{"formula": "ordered Cs0.5Rb0.5H", "sg": "R3m, No. 160", "xc": "MACE-MPA-0 (machine-learned potential)", "heat of formation [eV per atom]": -0.20}
{"formula": "ScMg2Sb", "sg": "P4/mmm", "xc": "PET-OMAD-S (machine-learned potential)", "incompressibility [GPa]": 50}
{"formula": "strontium magnesium bismuth antimonide SrMg2BiSb", "sg": "Cmcm, No. 63", "xc": "DFT-HSE06", "calculated energy gap [eV]": 0.59}
{"formula": "indium titanium aluminum antimonide InTi2AlSb4", "sg": "R3m, No. 160", "xc": "SevenNet-0 (machine-learned potential)", "incompressibility [GPa]": 44}
{"formula": "monoclinic InSe", "sg": "C2/m, No. 12", "case": "+3.38% shear, axes [010] and [100]", "xc": "r2SCAN+D3(BJ)", "mean nearest-neighbor separation [Å]": 2.679, "min. Se–1NN distance [Å]": 2.679, "longest Se bond length in the first coordination shell [Å]": 2.688}
{"formula": "nickel germanide Ni7Ge", "sg": "Fm-3m, No. 225", "case": "+1.2% isotropic strain within the (001) plane", "xc": "DFT-r2SCAN", "remark": "without LO-TO splitting", "highest-frequency Γ mode without LO–TO splitting [cm^-1]": 305}
{"formula": "barium cadmium copper phosphide BaCdCu2P2", "sg": "P-3m1, No. 164", "xc": "PET-OMat-S (machine-learned potential)", "V/N [Å^3/atom]": 19.8}
{"formula": "yttrium silicide YSi2", "sg": "P6/mmm, No. 191", "case": "+3.6% shear, axes [0001] and [1-100]", "xc": "vdW-DF-cx", "remark": "without LO-TO splitting", "highest-frequency Γ mode without LO–TO splitting [cm^-1]": 416}